Simulation summary

Compound  Case  Theory  Remark  Result
amorphous oxide of Ga and Zn in the atomic ratio 2:1  O atom (bonded to 2 Ga and 1 Zn at 1.84 to 2.00 Å), defect-free, quenched sample 6  r2SCAN with semicore states  such values missed their lab check; a learned potential made the glass  C_Q (e²qQ/h) of ¹⁷O 4.99 MHz
amorphous In-Zn oxide (In:Zn = 1:2)  O atom (bonded to 1 In and 3 Zn; 3.13 Å from the defect) at interstitial H (charge -1; as H on metal; nearest metals Zn at 1.9 Å, In at 1.9 Å, Zn at 1.9 Å, Zn at 3.2 Å and Zn at 3.2 Å)  HSE06 on r2SCAN geometries  such values missed their lab check; a learned potential made the glass; usually not the lowest form at this charge; includes a lasting rearrangement of the glass; the sign means little, as η is near 1  C_Q (e²qQ/h) of ¹⁷O -2.86 MHz
amorphous Ga-Zn oxide (Ga:Zn = 1:5)  O atom (bonded to 4 Zn at 1.91 to 1.98 Å), defect-free, quenched sample 6  LAK on r2SCAN geometries  such values missed their lab check; a learned potential made the glass  C_Q (e²qQ/h) of ¹⁷O 1.01 MHz
a-InGaZnO (In:Ga:Zn = 2:3:1)  O atom (bonded to 3 Ga at 1.82 to 2.02 Å), defect-free, quenched sample 4  r2SCAN with semicore states  such values missed their lab check; a learned potential made the glass  C_Q (e²qQ/h) of ¹⁷O 3.87 MHz
amorphous In-Zn oxide (In:Zn = 1:1)  O atom (bonded to 3 In and 1 Zn; 2.94 Å from the defect) at an O vacancy (charge 0; the missing O was bonded to 2 In and 2 Zn; nearest metals In at 1.7 Å, In at 2.0 Å, Zn at 2.1 Å, Zn at 2.5 Å and In at 3.6 Å)  HSE06 on r2SCAN geometries  such values missed their lab check; a learned potential made the glass  C_Q (e²qQ/h) of ¹⁷O -2.64 MHz
amorphous In-Ga-Zn oxide (In:Ga:Zn = 1:4:1)  O atom (bonded to 2 In and 1 Ga; to 2 In and 2 Ga without the defect; 2.75 Å from the defect) at an O vacancy holding two H (charge 0; as two H on metals; the missing O was bonded to 3 Ga; nearest metals Ga at 2.1 Å, Ga at 2.3 Å, Ga at 2.9 Å, Zn at 3.0 Å and Ga at 3.2 Å)  DFT-r2SCAN  such values missed their lab check; a learned potential made the glass; includes a lasting rearrangement of the glass  C_Q (e²qQ/h) of ¹⁷O 5.02 MHz; quadrupolar asymmetry parameter ηQ 0.33
amorphous oxide of In and Zn in the atomic ratio 1:5  O atom (bonded to 4 Zn; 2.87 Å from the defect) at an O vacancy (charge 0; the missing O was bonded to 4 Zn; nearest metals Zn at 1.6 Å, Zn at 1.8 Å, Zn at 1.8 Å, Zn at 2.2 Å and Zn at 2.7 Å)  DFT-r2SCAN  such values missed their lab check; a learned potential made the glass; it may ionize in a larger cell  C_Q (e²qQ/h) of ¹⁷O -2.43 MHz; quadrupolar asymmetry parameter ηQ 0.68
amorphous In-Ga-Zn oxide (In:Ga:Zn = 2:1:1)  O atom (bonded to 4 In at 2.14 to 2.21 Å), defect-free, quenched sample 8  LAK on r2SCAN geometries  such values missed their lab check; a learned potential made the glass  C_Q (e²qQ/h) of ¹⁷O 1.26 MHz
amorphous oxide of Ga and Zn in the atomic ratio 1:1  O atom (bonded to 1 Ga and 2 Zn at 1.86 to 1.93 Å), defect-free, quenched sample 4  LAK on r2SCAN geometries  such values missed their lab check; a learned potential made the glass  C_Q (e²qQ/h) of ¹⁷O 4.45 MHz
amorphous In-Zn oxide (In:Zn = 5:1)  O atom (bonded to 4 In; 3.52 Å from the defect) at interstitial H (charge -1; as H on metal; nearest metals Zn at 1.7 Å, In at 2.2 Å, In at 2.4 Å, Zn at 3.1 Å and In at 3.1 Å)  DFT-r2SCAN  such values missed their lab check; a learned potential made the glass; usually not the lowest form at this charge; includes a lasting rearrangement of the glass  C_Q (e²qQ/h) of ¹⁷O -2.34 MHz; quadrupolar asymmetry parameter ηQ 0.75
a-InGaZnO (In:Ga:Zn = 2:1:3)  O atom (bonded to 1 In and 2 Zn at 1.91 to 2.11 Å), defect-free, quenched sample 7  LAK on r2SCAN geometries  such values missed their lab check; a learned potential made the glass  C_Q (e²qQ/h) of ¹⁷O 4.25 MHz
amorphous oxide of In and Ga in the atomic ratio 1:2  O atom (bonded to 2 In and 1 Ga; to 3 In and 1 Ga without the defect; 3.96 Å from the defect) at an O vacancy holding one H (charge -1; as H on metal; the missing O was bonded to 3 In and 1 Ga; nearest metals Ga at 1.8 Å, In at 2.2 Å, In at 2.4 Å, In at 2.7 Å and Ga at 2.8 Å)  LAK on r2SCAN geometries  such values missed their lab check; a learned potential made the glass; metals trap two of the electrons, and in HSE06 such forms are almost never as stable as charge +1; includes a lasting rearrangement of the glass  C_Q (e²qQ/h) of ¹⁷O 5.21 MHz